{"formula": "amorphous Ga-Zn oxide (Ga:Zn = 1:1)", "case": "Ga atom (bonded to 4 O at 1.84 to 1.89 Å), defect-free, quenched sample 3", "xc": "LAK on r2SCAN geometries", "remark": "such values missed their lab check; a learned potential made the glass", "⁷¹Ga quadrupole coupling constant (C_Q) [MHz]": 10.8}
{"formula": "amorphous phase of In-Ga-Zn-O with 1:3:2 cation stoichiometry", "case": "Ga atom (bonded to 4 O at 1.84 to 1.87 Å), defect-free, quenched sample 6", "xc": "r2SCAN with semicore states", "remark": "such values missed their lab check; a learned potential made the glass", "⁷¹Ga quadrupole coupling constant (C_Q) [MHz]": 20.9}
{"formula": "indium gallium oxide (amorphous, 2 In per 1 Ga)", "case": "Ga atom (bonded to 4 O; 2.51 Å from the defect) at interstitial H (charge -1; as H on metal; nearest metals Ga at 1.8 Å, In at 1.9 Å, Ga at 2.5 Å, Ga at 2.9 Å and Ga at 3.1 Å)", "xc": "r2SCAN", "remark": "such values missed their lab check; a learned potential made the glass; usually not the lowest form at this charge", "⁷¹Ga quadrupole coupling constant (C_Q) [MHz]": -10.6, "η (EFG)": 0.23}
{"formula": "a-InGaZnO4 obtained at a quenching rate of 3 K ps⁻¹", "case": "Ga atom (bonded to 5 O; 3.66 Å from the defect) at an O vacancy holding one H (charge -1; as H on metal; the missing O was bonded to 2 Ga and 2 Zn; nearest metals Ga at 1.6 Å, Zn at 1.7 Å, Zn at 2.0 Å, Ga at 2.5 Å and Zn at 3.4 Å)", "xc": "HSE06 on r2SCAN geometries", "remark": "such values missed their lab check; a learned potential made the glass; it may ionize in a larger cell; metals trap two of the electrons, and in HSE06 such forms are almost never as stable as charge +1", "⁷¹Ga quadrupole coupling constant (C_Q) [MHz]": 6.0}
{"formula": "amorphous Ga-Zn oxide (Ga:Zn = 1:2)", "case": "Ga atom (bonded to 4 O; 3.42 Å from the defect) at an O vacancy holding two H (charge +2; as one H on metal and a hydroxyl; the missing O was bonded to 4 Zn; nearest metals Zn at 1.8 Å, Zn at 1.9 Å, Zn at 2.1 Å, Zn at 2.4 Å and Zn at 3.4 Å)", "xc": "LAK on r2SCAN geometries", "remark": "such values missed their lab check; a learned potential made the glass; the sign means little, as η is near 1", "⁷¹Ga quadrupole coupling constant (C_Q) [MHz]": -11.5}
{"formula": "gallium zinc oxide (amorphous, 5 Ga per 1 Zn)", "case": "Ga atom (bonded to 5 O; to 4 O without the defect; 3.50 Å from the defect) at an O vacancy holding two H (charge 0; as two H on metals; the missing O was bonded to 3 Ga; nearest metals Ga at 1.7 Å, Ga at 1.9 Å, Ga at 2.1 Å, Zn at 2.9 Å and Ga at 3.0 Å)", "xc": "r2SCAN", "remark": "such values missed their lab check; a learned potential made the glass", "⁷¹Ga quadrupole coupling constant (C_Q) [MHz]": 18.5, "η (EFG)": 0.69}
{"formula": "amorphous Ga2O3", "case": "Ga atom (bonded to 4 O; 3.74 Å from the defect) at an O vacancy (charge +2; the missing O was bonded to 3 Ga; nearest metals Ga at 1.6 Å, Ga at 2.5 Å, Ga at 2.7 Å, Ga at 3.2 Å and Ga at 3.3 Å)", "xc": "r2SCAN", "remark": "such values missed their lab check; a learned potential made the glass", "⁷¹Ga quadrupole coupling constant (C_Q) [MHz]": -11.0, "η (EFG)": 0.58}
{"formula": "amorphous In-Ga-Zn oxide (In:Ga:Zn = 1:3:6)", "case": "Ga atom (bonded to 4 O; 3.51 Å from the defect) at an O vacancy (charge +2; the missing O was bonded to 2 Ga and 1 Zn; nearest metals Ga at 1.6 Å, Ga at 2.0 Å, Zn at 2.4 Å, Ga at 3.3 Å and Zn at 3.3 Å)", "xc": "LAK on r2SCAN geometries", "remark": "such values missed their lab check; a learned potential made the glass; includes a lasting rearrangement of the glass", "⁷¹Ga quadrupole coupling constant (C_Q) [MHz]": 15.5}
{"formula": "amorphous phase of In-Ga-Zn-O with 1:4:1 cation stoichiometry", "case": "Ga atom (bonded to 4 O; 3.98 Å from the defect) at interstitial H (charge +1; as a hydroxyl; nearest metals Zn at 2.5 Å, Ga at 2.5 Å, Ga at 2.6 Å, Zn at 2.6 Å and Ga at 2.7 Å)", "xc": "r2SCAN", "remark": "such values missed their lab check; a learned potential made the glass", "⁷¹Ga quadrupole coupling constant (C_Q) [MHz]": 12.3, "η (EFG)": 0.77}
{"formula": "amorphous In-Ga-Zn oxide (In:Ga:Zn = 1:1:2)", "case": "Ga atom (bonded to 4 O at 1.82 to 1.86 Å) (the 3rd highest in coupling of 3 such), defect-free, quenched sample 7", "xc": "LAK on r2SCAN geometries", "remark": "such values missed their lab check; a learned potential made the glass", "⁷¹Ga quadrupole coupling constant (C_Q) [MHz]": -14.5}
{"formula": "amorphous phase of In-Ga-Zn-O with 2:3:1 cation stoichiometry", "case": "Ga atom (bonded to 4 O; 3.04 Å from the defect) at interstitial H (charge -1; as a hydroxyl; nearest metals Zn at 2.4 Å, Ga at 2.6 Å, In at 2.7 Å, In at 2.8 Å and Ga at 3.0 Å)", "xc": "r2SCAN", "remark": "such values missed their lab check; a learned potential made the glass; it may ionize in a larger cell; metals trap two of the electrons, and in HSE06 such forms are almost never as stable as charge +1", "⁷¹Ga quadrupole coupling constant (C_Q) [MHz]": 24.1, "η (EFG)": 0.65}
{"formula": "gallium zinc oxide (amorphous, 2 Ga per 1 Zn)", "case": "Ga atom (bonded to 4 O; 2.97 Å from the defect) at an O vacancy holding one H (charge +1; as H on metal; the missing O was bonded to 2 Ga and 1 Zn; nearest metals Ga at 1.7 Å, Zn at 1.8 Å, Ga at 3.0 Å, Zn at 3.3 Å and Ga at 3.5 Å)", "xc": "LAK on r2SCAN geometries", "remark": "such values missed their lab check; a learned potential made the glass", "⁷¹Ga quadrupole coupling constant (C_Q) [MHz]": 17.3}
{"formula": "amorphous phase of In-Ga-Zn-O with 2:1:3 cation stoichiometry", "case": "Ga atom (bonded to 4 O; 3.48 Å from the defect) at an O vacancy holding one H (charge +1; as H on metal; the missing O was bonded to 2 In and 2 Zn; nearest metals Zn at 2.0 Å, In at 2.1 Å, In at 2.4 Å, Zn at 2.5 Å and Zn at 3.5 Å)", "xc": "r2SCAN", "remark": "such values missed their lab check; a learned potential made the glass", "⁷¹Ga quadrupole coupling constant (C_Q) [MHz]": 14.4, "η (EFG)": 0.45}
{"formula": "indium gallium oxide (amorphous, 1 In per 5 Ga)", "case": "Ga atom (bonded to 5 O at 1.88 to 2.04 Å), defect-free, quenched sample 3", "xc": "r2SCAN with semicore states", "remark": "such values missed their lab check; a learned potential made the glass", "⁷¹Ga quadrupole coupling constant (C_Q) [MHz]": 18.4}
{"formula": "amorphous phase of In-Ga-Zn-O with 2:1:2 cation stoichiometry", "case": "Ga atom (bonded to 4 O; 3.42 Å from the defect) at interstitial H (charge +1; as a hydroxyl; nearest metals In at 2.5 Å, In at 2.5 Å, In at 2.7 Å, Zn at 3.0 Å and In at 3.3 Å)", "xc": "HSE06 on r2SCAN geometries", "remark": "such values missed their lab check; a learned potential made the glass", "⁷¹Ga quadrupole coupling constant (C_Q) [MHz]": 8.2}
{"formula": "gallium zinc oxide (amorphous, 1 Ga per 5 Zn)", "case": "Ga atom (with a share of the trapped electrons; neighbours O at 1.91, 1.93 and 1.94 Å; nearest metal Zn at 2.54 Å; 1.44 Å from the defect) at an O vacancy with one H 2.1 Å away (charge -1; as H on metal; the missing O was bonded to 1 Ga and 2 Zn; the metals nearest to the vacant site are Ga at 1.4 Å, Zn at 1.7 Å, Zn at 1.7 Å, Zn at 2.9 Å and Ga at 3.2 Å)", "xc": "LAK on r2SCAN geometries", "remark": "such values missed their lab check; a learned potential made the glass; metals trap two of the electrons, and in HSE06 such forms are almost never as stable as charge +1", "⁷¹Ga quadrupole coupling constant (C_Q) [MHz]": -22.5, "η (EFG)": 0.32}
{"formula": "amorphous phase of In-Ga-Zn-O with 3:2:1 cation stoichiometry", "case": "Ga atom (bonded to 5 O at 1.90 to 2.00 Å), defect-free, quenched sample 3", "xc": "LAK on r2SCAN geometries", "remark": "such values missed their lab check; a learned potential made the glass", "⁷¹Ga quadrupole coupling constant (C_Q) [MHz]": 19.9}
{"formula": "indium gallium oxide (amorphous, 1 In per 2 Ga)", "case": "Ga atom (bonded to 4 O; 3.05 Å from the defect) at an O vacancy holding two H (charge 0; as two H on metals; the missing O was bonded to 2 Ga; nearest metals Ga at 1.7 Å, Ga at 1.9 Å, Ga at 2.6 Å, In at 3.4 Å and In at 3.5 Å)", "xc": "r2SCAN", "remark": "such values missed their lab check; a learned potential made the glass; includes a lasting rearrangement of the glass", "⁷¹Ga quadrupole coupling constant (C_Q) [MHz]": 11.2, "η (EFG)": 0.70}
{"formula": "amorphous phase of In-Ga-Zn-O with 3:1:1 cation stoichiometry", "case": "Ga atom (bonded to 5 O; 3.69 Å from the defect) at an O vacancy holding two H (charge 0; as two H on metals; the missing O was bonded to 4 In; nearest metals In at 2.1 Å, In at 2.2 Å, In at 2.4 Å, In at 2.6 Å and In at 3.8 Å)", "xc": "HSE06 on r2SCAN geometries", "remark": "such values missed their lab check; a learned potential made the glass; the structure isn't a minimum in HSE06", "⁷¹Ga quadrupole coupling constant (C_Q) [MHz]": 11.3}
{"formula": "amorphous phase of In-Ga-Zn-O with 5:1:6 cation stoichiometry", "case": "Ga atom (bonded to 4 O at 1.80 to 1.88 Å), defect-free, quenched sample 5", "xc": "r2SCAN with semicore states", "remark": "such values missed their lab check; a learned potential made the glass", "⁷¹Ga quadrupole coupling constant (C_Q) [MHz]": 14.6}
{"formula": "amorphous In-Ga oxide (In:Ga = 3:1)", "case": "Ga atom (bonded to 5 O at 1.86 to 2.04 Å), defect-free, quenched sample 5", "xc": "LAK on r2SCAN geometries", "remark": "such values missed their lab check; a learned potential made the glass", "⁷¹Ga quadrupole coupling constant (C_Q) [MHz]": 7.9}